Calculated properties

When Cs2 I6 Sb1 Tl1 (I4/m) is calculated with an optimally tuned hybrid (PBE-based), the tuned short-range exact-exchange admixture is 44.3 % and the ⟨r²⟩ − ⟨r⟩² of the Wannier function used for tuning is 2.66 Å². When Cd1 Cl4 O2 Tb2 (P-3m1) is calculated with r²SCAN+rVV10 (remark: 4f moments left out), the magnetization M is 0.0 Bohr magnetons per atom. When P4 Pd1 S5 (P42/mnm) is calculated with r2SCAN meta-GGA, the crystallographic density D_x is 2.56 g cm⁻³, the formation energy ΔE_cp relative to the most competing phases is 23 meV per atom and the cohesion energy is 3.53 eV atom⁻¹. We ran r²SCAN+rVV10 on Ag2 K2 Sn1 Te4 (Fmm2) and found that its formation energy from the elements is -0.6 eV atom⁻¹. When A15 V3Pt is calculated with GGA-PBEsol, the crystallographic density D_x is 10.75 g cm⁻³ and the electronic density of states at the Fermi level N(E_F) is 1.55 per eV per atom. When NaBO2 (I-42d) is calculated with HSE06 hybrid DFT, the magnetization M is 0.0 Bohr magnetons per atom. When h-ZrRuP (P-62m) is calculated with r2SCAN meta-GGA, the calculated band gap E_g is 0.0 eV. In the lab, ZrRuP (P-62m) shows a band gap of 0 eV (hexagonal ZrRuSi type (ordered Fe2P), a metal, no gap). When Al2 Ca1 Zn2 (I4/mmm) is calculated with r2SCAN meta-GGA, the phonon-limited resistivity at 300 K along the most conductive direction (r2SCAN) is 7.88 uOhm cm, the r2SCAN electrical resistivity anisotropy ratio (max/min) is 1.31, the Ziman resistivity ρ_e-ph at T = 77 K (r²SCAN) is 1.12 uOhm cm, the phonon-limited temperature coefficient of resistivity α (r2SCAN, 300 K) is 0.377 % per K, the Drude mean free time of electrons at 300 K from the r2SCAN functional is 14.1 fs and the ħω_p (r²SCAN) is 6.37 eV. We ran r2SCAN meta-GGA on cubic SrNbO3 and found that its formation energy from the elements is -3.1 eV atom⁻¹. We ran r2SCAN meta-GGA on N1 Nb1 O3 Ti1 (P-1) and found that its crystallographic density D_x is 5.49 g cm⁻³, its formation energy ΔE_cp relative to the most competing phases is 48 meV per atom and its cohesion energy is 6.68 eV atom⁻¹. When calcium fluoroberyllate (I41/amd) is calculated with r²SCAN+rVV10 (remark: without LO-TO splitting), the maximum zone-center phonon frequency (no LO-TO splitting) is 858 cm⁻¹. When As1 Ca2 Mg1 N1 (Ima2) is calculated with r2SCAN meta-GGA, the electronic contribution to the dielectric constant is 7.76, the min ω_opt(Γ) is 40 cm⁻¹, the wavenumber of the highest vibrational mode at the Brillouin zone center with TO–LO splitting is 528 cm⁻¹ and the mean wavenumber of the polar vibrational modes is 146 cm⁻¹. We ran HSE06 hybrid DFT on Ac1 Cs2 I1 O6 (Fm-3m) and found that its calculated smallest valence-to-conduction band separation at the same k-point is 4.42 eV, its crystallographic density D_x is 6.95 g cm⁻³ and its formation energy ΔE_cp relative to the most competing phases is -19 meV per atom. When Ag1 Cs1 Te1 (Pmma) is calculated with r²SCAN+rVV10, the magnetization M is 0.0 Bohr magnetons per atom. We ran HSE06 with spin-orbit coupling on Al2 As5 Cu1 Ge2 (C2) and found that its calculated band gap E_g is 1.1 eV. We ran r2SCAN meta-GGA on potassium peroxide (Cmce) (carriers: electrons, per-atom: 0.05) and found that its SC transition temperature (r2SCAN, electron-doped, 0.05 e⁻/atom) is 28.6 K, its anisotropic T_c at a doping of 0.05 electrons per atom (r2SCAN) is 29.7 K, its r2SCAN λ_ep at 0.05 e⁻/atom doping is 1.5 and its logarithmic moment ω_log of the r2SCAN Eliashberg spectral function at a doping level of 0.05 e⁻/atom is 19.2 meV.